Simulation summary

gold indium chromium sulfide (AuInCr4S8) in F-43m, #216 by DFT-LDA => calculated E_LUMO − E_HOMO 0.000 eV
YSb7 in Cm, middle pair by HSE06 hybrid DFT => calculated E_LUMO − E_HOMO 0.174 eV
rubidium gallium hydride (RbGaH2) in Pnma, #62, Ba at the Rb position, sublattice concentration 1/16 by HSE06 hybrid DFT => calculated E_LUMO − E_HOMO 0.000 eV
Pb4SnS5 in R-3m, Ga substituting for Pb (site 3 of 4), 6.25% Ga by DFT (PBEsol) => calculated E_LUMO − E_HOMO 0.000 eV
Sr4SnO6 in R-3c, Bi substituting for Sn, 1 in 4 by DFT (PBEsol) => calculated E_LUMO − E_HOMO 0.165 eV
AgCuCdSiSe4 in I-4, #82, Bi at the Cd position, sublattice concentration 1/4 by M11 (remark: doubtful: the k-mesh, or the interpolation on it, may be too coarse) => calculated E_LUMO − E_HOMO 0.000 eV, net spin magnetisation per cell 0.500 μB, largest atomic spin magnetic moment 0.158 μB
Ti3Sn12S15P2Se13 in Cm, #8, small pair separation by r²SCAN+D3(BJ) => calculated E_LUMO − E_HOMO 0.000 eV
SrCuNiF6 in C2 by HSE06 hybrid DFT => calculated E_LUMO − E_HOMO 4.396 eV, largest atomic spin magnetic moment 1.791 μB
ScMoO4F in C2/m, neutral F interstitial, 28-atom cell by r²SCANh (remark: doubtful) => calculated E_LUMO − E_HOMO 0.205 eV
hafnium tin selenide (HfSn3Se8) in P-1, #2 by HSE06+D3(BJ) => calculated E_LUMO − E_HOMO 0.050 eV
stannite Cu2CdGeSe4 in I-42m, #121 by TPSSh => calculated E_LUMO − E_HOMO 0.542 eV
InGa3Al4As8 in Cm, Se substituting for As (site 5 of 8), 1 in 24 by TM => calculated E_LUMO − E_HOMO 0.000 eV
TaNb4V2N7 in P-6m2 by r²SCAN+rVV10 => calculated E_LUMO − E_HOMO 0.000 eV
LiMnPO5 in P-1, Si substituting for P, 1 in 4 by optPBE-vdW => calculated E_LUMO − E_HOMO 0.064 eV
AgNO3 in R-3c, #167, Hg at the Ag position, sublattice concentration 1/6 by HSE06 hybrid DFT => calculated E_LUMO − E_HOMO 1.000 eV, net spin magnetisation per cell 1 μB, largest atomic spin magnetic moment 0.385 μB
Chevrel-phase Mo3Te4 by MS-PBEl (remark: doubtful) => calculated E_LUMO − E_HOMO 0.044 eV
In7AlAs3Sb5 in P3m1, #156, B at the Al position, sublattice concentration 1/4 by HSE06 hybrid DFT => calculated E_LUMO − E_HOMO 0.000 eV
Y8CoIn3 in P63mc, neutral O interstitial, 24-atom cell by r2SCAN meta-GGA => calculated E_LUMO − E_HOMO 0.000 eV
strontium bismuth oxide (SrBi2O6) in P-31m, #162, Al at the Bi position, sublattice concentration 1/6 by r²SCAN50 => calculated E_LUMO − E_HOMO 2.576 eV, net spin magnetisation per cell 2 μB, largest atomic spin magnetic moment 0.348 μB
α-As2Te3 in C2/m, #12, Re at the Te position (site 1 of 3), sublattice concentration 1/18 by HSE06 hybrid DFT => calculated E_LUMO − E_HOMO 0.000 eV
Cd4Hg2Se5Te in P3m1, #156, neutral vacancy on the Te sublattice, 48-atom host supercell by DFT (PBEsol) => calculated E_LUMO − E_HOMO 0.117 eV
magnesium boride (MgB4) in Pnma, #62, Sb at the Mg position, 25% Sb doping by SCAN => calculated E_LUMO − E_HOMO 0.000 eV
Cd5ZnS3Se3 in R3, Sb substituting for Se (site 3 of 3), 1 in 12 by DFT (PBEsol) => calculated E_LUMO − E_HOMO 0.000 eV
W3MoS5Te3 in Cm, neutral W vacancy (site 3 of 3), 24-atom cell by DFT (PBEsol) => calculated E_LUMO − E_HOMO 0.177 eV
ZrS2I2 in C2/m, #12, neutral vacancy on the Zr sublattice, 30-atom host supercell by optB88-vdW => calculated E_LUMO − E_HOMO 0.000 eV
In8N3P2As3 in Pm, #6, neutral vacancy on the P sublattice (site 2 of 2), 32-atom host supercell by PBEsol+D3 => calculated E_LUMO − E_HOMO 0.000 eV
vanadium selenide (VSe2), two-dimensional crystal by WC => calculated E_LUMO − E_HOMO 0.162 eV
CdZn5Te6 in P3m1, neutral Zn vacancy (site 5 of 5), 36-atom cell by BEEF-vdW => calculated E_LUMO − E_HOMO 0.000 eV
ZnSnPSb in I2_12_12_1, #24, Pb at the Sn position, sublattice concentration 1/8 by B1WC (remark: doubtful: the run may have ended in a false, metastable or unconverged electronic or spin state) => calculated E_LUMO − E_HOMO 0.099 eV
MoIn2SbO8 in Cmmm, #65, neutral vacancy on the O sublattice (next to 2 In and 1 Sb), 24-atom host supercell by HSE06 hybrid DFT (remark: not the ground state) => calculated E_LUMO − E_HOMO 1.066 eV, net spin magnetisation per cell 2 μB, largest atomic spin magnetic moment 0.571 μB
Ba3In2O4S2 in I4/mmm, neutral S vacancy, 33-atom cell by N12 => calculated E_LUMO − E_HOMO 0.000 eV
In5AlP3As3 in P1, #1, neutral vacancy on the P sublattice (site 3 of 3), 24-atom host supercell by DFT (PBEsol) => calculated E_LUMO − E_HOMO 0.000 eV